W₂Al₂S₅O₃ (Imm2, orthorhombic) was studied in r²SCAN, where its average distance from S to its 3 nearest neighbors equals 2.393 angstrom.